## rhombohedral Bi2Te3 (space group R-3m), interstitial O
r²SCAN+rVV10 with HSE06 band edges results
remark: a lower state may be missing; a further charge may be stable; this method missed its lab check
upper limit of the stable charge-state range: 0.00 e
minimum stable charge state: -2 e

## surface reaction AlH(CH₃)₂Cl* + NiCl* ⟶ AlH(CH₃)Cl* + Ni(CH₃)Cl* on the Al-terminated Ni₂Al₃(10-11) slab
harmonic transition-state theory on optB88-vdW//rev-vdW-DF2 results
remark: the same calculation in rev-vdW-DF2 missed its lab check on barriers
log10 of the forward rate constant in site⁻¹ s⁻¹ at 200 °C and unit coverages: 2.7
log10 of the forward rate constant in site⁻¹ s⁻¹ at 300 °C and unit coverages: 4.3
log10 of the forward rate constant in site⁻¹ s⁻¹ at 400 °C and unit coverages: 5.4
common logarithm of the rate constant of the back reaction in s⁻¹ per site, at 300 °C and unit coverages: 3.5

## m-Hf₀.₅Zr₀.₅O₂ (-111) slab in vacuum (P21/c, 6 cation layers), alternating Hf/Zr cation planes, unpassivated, 1 Mg_Hf + 1 V_O per 44 Å² surface cell, dopants in the top cation layer
LDA on r²SCAN+rVV10 geometries results
remark: the same calculation in r2SCAN+rVV10 missed its lab check
segregation energy relative to the film midplane, with E_seg < 0 meaning segregation is favourable: -1.781 eV per Mg

## a-InGaZnO₄ with 6.9 OH/nm², reaction O-Hf(NMe2)3* + H2O → O-Hf(NMe2)2(OH)* + HNMe2 (co-reactant's ligand exchange; following O-H* + Hf(NMe2)4 → O-Hf(NMe2)3* + HNMe2; the grafted Hf is bonded to one O and one OH of the surface), 1.16 nm² surface cell
HSE06-D3(BJ)//r²SCAN+rVV10 results
remark: r2SCAN+rVV10 missed its lab check on barriers; a barrierless path may exist; a higher saddle may lie on the way; one patch of a glass that a learned potential made; other bonds change too; the saddle covers only a later part of the step; the saddle covers only part of the step
barrier for the back reaction of the adsorbed products: 0.76 eV

## one In adatom at the A step of Ru(0001), the step with a square microfacet
transition-state theory on r²SCAN+rVV10 with PBEsol's prefactor results
remark: this method missed its lab check on barriers; the slab's magnetism may be an artefact; only a scale, as the barrier is under 3 kT
Γ_hop per path on the terrace at 100 °C: 7.1e+10 s⁻¹
Γ_hop per path on the terrace at 250 °C: 1.6e+11 s⁻¹
Γ_hop per path on the terrace at 400 °C: 2.5e+11 s⁻¹

## SiGe (F-43m) with Be on 3.12% of the Si sites (7.3×10²⁰ cm⁻³), ordered alloy, periodic array of neutral dopants, at the undoped r2SCAN lattice
r2SCAN results
remark: the same calculation in HSE06 missed its lab check
change in conductivity effective mass on including SOC (pristine host, rigid-band model, same hole density): 5 %

## Si₄₀C₄₄H₆₀ model of a-SiC:H at 42 at% H, reaction Si-C + H2S → Si-SH + H-C of one molecule with one Si-C bond, silicon–carbon bond of 1.9 Å taken as representative, attacked silicon with 4 C neighbours, leaving carbon bonded to 2 H and 2 Si at 106°, 108° and 109° to the bond, with the molecule nearby before it reacts
r²SCAN+rVV10 results
remark: the glass is a bond-switching model
Si–C distance for the scissile bond (attacked to departing atom): 1.89 Å
Si(attacked)–S(molecule) distance: 5.73 Å
separation between the incoming molecule's S and the transferred H: 1.33 Å
separation between the departing carbon and the hydrogen being transferred: 6.45 Å

## Dy2O3 (space group Ia-3), Pd on Dy's site, on the 8a site with 6 O neighbours at a mean 2.28 Å, with the pure elements as reservoirs
rev-vdW-DF2 with HSE06 band edges results
remark: the guest's 4f shell is frozen; not checked against measurements
formation energy with the Fermi level at midgap: 9.03 eV
preferred defect charge q with the electron chemical potential at mid-gap: 0.00 e

## aqueous-phase Si–H scission by NH₂O⁻ in the Si(SiH₃)(OH)₂-H cluster model of Si, extra explicit waters: 3, etchant: 1 M, mechanism: associative
ωB97M-V/C-PCM//B3LYP-D4 results
remark: this method missed its lab check; a lower path may exist
effective activation Gibbs energy at 25 °C (maximum rise above the lowest preceding minimum, reactants included): 62.7 kJ/mol
log10 of the Eyring rate constant per bond (s⁻¹) at 25 °C and 1 M etchant: 1.8

## amorphous In-Ga-Zn oxide (In:Ga:Zn = 2:1:2), O atom (bonded to 2 In, 1 Ga and 1 Zn; 2.76 Å from the defect) at interstitial H (charge -1; as a hydroxyl; nearest metals Zn at 2.6 Å, Zn at 2.7 Å, In at 2.7 Å, Ga at 3.0 Å and Zn at 3.2 Å)
HSE06 on r²SCAN geometries results
remark: such values missed their lab check; a learned potential made the glass; it may ionize in a larger cell; metals trap two of the electrons, and in HSE06 such forms are almost never as stable as charge +1; includes a lasting rearrangement of the glass
¹⁷O quadrupolar coupling constant C_Q: 2.38 MHz

## H interstitial near the amorphous La₂O₃/amorphous HfO₂ interface, 5.3 Å from interface 2 in a-La₂O₃, coordinated by 1 La and 1 O in the +1 charge state and by 3 La in the -1 charge state
r2SCAN results
remark: one site in one model; includes a wider rearrangement of the stack; the H stays a proton, with its electrons on the stack's own atoms; the same calculation in HSE06 missed its lab check
disproportionation energy U_eff for 2 D^q → D^(q+1) + D^(q−1), q = 0: -2.58 eV

## gaseous PdCp2, name: bis(cyclopentadienyl)palladium
ωB97M-V//ωB97X-D3(BJ) results
remark: a ground state's spin is unsure
proportion of C 2p character in the vertically ionised molecular orbital: 68 %
proportion of Pd 4d character in the vertically ionised molecular orbital: 32 %
rms radius of the orbital vacated by ionization without geometry relaxation: 2.2 Å

## Si-doped BaZrO₃ perovskite (1 Si replacing Zr per 8 f.u.), σ = 0, P1, pseudocubic a ≤ b ≤ c, monodomain, 0 K, clamped (fixed-strain) response
LDA results
remark: not checked against measurements; functionals disagree on how polar it is
effective dielectric constant along the c axis over a ±1 MV/cm field range: 79.1
P_ind (1 MV/cm, c axis, stiffer polarity): 6.56 μC/cm2
volumetric energy density stored at a c-axis bias of 1 MV/cm of the stiffer polarity: 2.76 J/cm³
ΔPc at 1 MV/cm (E ∥ c, softer sense): 7.28 μC/cm2
energy stored per unit volume at 1 MV/cm with the field along c in the more easily polarised sense: 2.72 J/cm³

## Be-for-Ru substitution in amorphous Ru₈₀P₂₀, mean value over the sites sampled
PBEsol on r²SCAN geometries results
remark: not checked against measurements; a learned potential made the glass; some hops end in hardly any well; sites were chosen for an easy hop of the host's atom
vacancy exchange barrier with a neighboring Ru vacancy: 0.42 eV

## amorphous GaZnO_x (Ga/Zn = 2/1), Zn atom (bonded to 4 O at 1.93 to 2.04 Å), quenched structure 8, no defects
r2SCAN results
remark: such values missed their lab check; a learned potential made the glass
⁶⁷Zn quadrupole coupling C_Q (eQV_zz/h): -19.7 MHz
EFG asymmetry parameter η: 0.63

## RhSi (space group Pnma), Al dissolved, element-rich limits at μi = μi(pure element) or where a vacancy formation energy reaches zero, other compounds neglected
r2SCAN results
remark: not checked against measurements
activation energy for interstitial diffusion at equilibrium under Rh-rich conditions, referenced to the most stable site: 3.72 eV
activation energy for interstitial diffusion at equilibrium under Si-rich conditions, referenced to the most stable site: 2.14 eV

## fourth transition state in the aqueous cleavage of the Si-O bond of Si(OH)3-OC2H5 (a cluster model of deposited SiO2) by water, 3 further explicit waters, in pure water, associative path; at this point: Si-O breaks
B3LYP-D4/C-PCM results
r(Si–O_leaving): 2.243 Å
imaginary-mode frequency νi (magnitude): 124 cm-1

## attack of H₂O₂ on the Si-N bond of the silicon nitride model cluster Si(OH)₃-N(SiH₃)₂ in aqueous solution, cleaving it with the O-O bond of H₂O₂ preserved, extra explicit waters: 3, etchant: 1 M, mechanism: associative
LC-ωPBE-D3(BJ)/SMD//B3LYP-D4 results
remark: this method missed its lab check
complexation free energy at 25 °C (reactant complex minus separated reactants): 20.9 kJ/mol
relative Gibbs energy of intermediate 1 (adduct, 25 °C, separated reactants = 0): 79.9 kJ/mol
Gibbs free energy of the second transition state (H transfer) relative to the separated reactants at 25 °C: 101.7 kJ/mol
relative Gibbs energy of the adduct INT2 (25 °C, separated reactants as zero): 53.3 kJ/mol
relative Gibbs energy of TS3 (Si-N scission, 25 °C, separated reactants = 0): 60.6 kJ/mol
free energy of the product complex with respect to the isolated reactants at 25 °C: 19.5 kJ/mol

## m-Hf₀.₅Zr₀.₅O₂ (111) slab in vacuum (P21/c, 6 cation layers), Hf and Zr in alternate planes, bare, doped with 2 N for O and 1 O vacancy per 49 Å² cell, dopants in the outermost cation layer
r²SCAN on r²SCAN+rVV10 geometries results
remark: the same calculation in r2SCAN+rVV10 missed its lab check
segregation energy E_seg relative to the slab center (negative = favorable): -0.553 eV per N

## transition state of the gas-phase ligand exchange PtH(MeCp)(CH3)2 + BH3 → PtH2(MeCp)(CH3) + BH2CH3, via the spin-singlet route
ωB97X-D3(BJ) results
d(B–C) of the forming bond: 2.36 Å
Mayer bond order (MBO) of the B–C bond being formed: 0.22

## Ti solute at the Ir(111)∥bcc-Ta(110) CSL interface, area per solute 0.77 nm², surface cell ratio 6:5, relative rotation 19.5°, residual Ta strain 0.8% / -1.3%
r2SCAN results
remark: not checked against measurements; an idealized interface, with no sites tried inside the Ta
ΔE_seg for the most stable segregation site, bulk Ir substitutional reference (negative = attractive): 0.12 eV

## 2-atom Ag cluster on the β-Si₃N₄(10-10) surface with NH₂ and NH groups at 4.5 and 4.5 per nm², respectively, most stable cluster geometry obtained, surface reaction not included
rev-vdW-DF2 results
remark: the same calculation in r2SCAN+rVV10 missed its lab check; may include a change of the surface itself
per-atom dissociation energy of the supported cluster into isolated adatoms: 1.09 eV
energy required to detach a single atom from the cluster onto the bare surface as an isolated adatom: 2.18 eV
formation energy per atom with respect to bulk metal: 1.13 eV
Eb/n relative to isolated gas-phase atoms (positive = bound): 1.63 eV

## Mg-doped Σ9 (114)[1-10] symmetric tilt grain boundary in fcc Cu, on Cu sites, solute coverage 0.92 atoms/nm²
LAK + Landauer transport results
remark: the same calculation in r2SCAN missed its lab check on pure metals' clean boundaries; a lower structure may exist; may not be converged
solute-induced increase in specific grain boundary resistance: 0.007 fΩ m²
resistance-area product: 0.129 fΩ m²
mean electron reflectivity: 12.7 %
Landauer conductance per unit cross-sectional area: 0.9865 ×10¹⁵ S/m²

## conversion of one adsorbed N₂H₄ to 2 adsorbed NH₂ species on the molybdenum (110) surface precovered by N(CH₃)₂ at an areal density of 4.5 per nm², surface cell area 1.12 nm²
rev-vdW-DF2 results
remark: this method missed its lab check on clean surfaces' barriers; the barrier may be too high, as the path starts above the reactants' lowest state; the layer rearranges into a higher form than its reference, and a lower one may exist
transition-state energy relative to that on the clean surface, both referenced to the gas phase: 1.59 eV

## dissociation of adsorbed HCHO into adsorbed CH₂ and O on PF₃-precovered Ir(111) (2.9 PF₃ per nm²), surface cell area 1.03 nm²
harmonic transition-state theory on r²SCAN+rVV10//rev-vdW-DF2 results
remark: the same calculation in rev-vdW-DF2 missed its lab check on clean surfaces' barriers; any barrier to entering the layer is left out
log10(sr) at 300 °C, with sr the reactive sticking coefficient without blocking by the layer: -2.5

## zinc-blende GaAs (space group F-43m), Sn on Ga's site next to a vacancy of As, charge +1, spin 1/2, about Cs symmetry, nucleus: As with 4 Ga at 2.44 to 2.48 Å, 2.48 Å from the atom with the most spin, mean of 2 alike
r²SCAN on HSE06 geometries results
remark: this charge is never the stable one
site spin magnetisation (Voronoi-cell integration): 0.057 electrons

## tungsten substituting for molybdenum next to one hydrogen adatom in free-standing monolayer 2H-MoTe₂
rev-vdW-DF2 results
favored charge state with the Fermi energy at the gap centre: 1 e

## InAlP2 (P-4m2) with Mg on 12.5% of the In sites (1.4×10²¹ cm⁻³), ordered alloy, periodic array of neutral dopants, at the undoped r2SCAN lattice
r2SCAN results
remark: not checked against measurements
spin-orbit-induced change in the band-filling energy Ev − EF of the undoped host at equivalent rigid-band hole doping: 0.026 eV

## InAlP₂ (space group P-4m2), Ir_Al
HSE06 results
remark: a charge may not be stable
upper limit of the stable charge-state range: 2 e
minimum stable charge state: -2 e

## gas-phase dissociative electron attachment e⁻ + Mg(SiMe3)2 → Mg(SiMe3) + SiMe3⁻
ωB97M-V//ωB97X-D3(BJ) results
remark: not checked against measurements
thermodynamic energy threshold E_thr at 0 K: 1.45 eV

## α-cristobalite SiO₂(101) with a single-silanol density of 4.9 nm⁻², reaction O-BCl(OH)* + H2O → O-B(OH)2* + HCl (co-reactant's ligand exchange; following O-H* + BCl3 → O-BCl2* + HCl and then O-BCl2* + H2O → O-BCl(OH)* + HCl; the grafted B is bonded to one O of the surface), 1.63 nm² supercell
transition-state theory on rev-vdW-DF2//r²SCAN+rVV10 results
remark: r2SCAN+rVV10 missed its lab check on barriers
log10 reaction rate (s⁻¹ per free site, from the gas, 1 Torr, 200 °C): 4.9
log10 reaction rate (s⁻¹ per free site, from the gas, 1 Torr, 300 °C): 4.3
log10 reaction rate (s⁻¹ per free site, from the gas, 1 Torr, 400 °C): 3.8
log10(k/s⁻¹) from the adsorbed state at 100 °C: 8.5
log10(k/s⁻¹) from the adsorbed state at 200 °C: 9.3
log10(k/s⁻¹) from the adsorbed state at 300 °C: 9.8

## RhAl (space group Pm-3m), Cd dissolved, element-rich limits at μi = μi(pure element) or where a vacancy formation energy reaches zero, other compounds neglected
RPBE on r²SCAN geometries results
remark: the same calculation in r2SCAN missed its lab check; may not be converged with the cell's size; this route is in doubt
Q (V_Rh mechanism, equilibrium, Rh-rich, from the most stable site): 7.86 eV
activation energy for Rh-vacancy-mediated diffusion at equilibrium under Al-rich conditions, referenced to the most stable site: 3.10 eV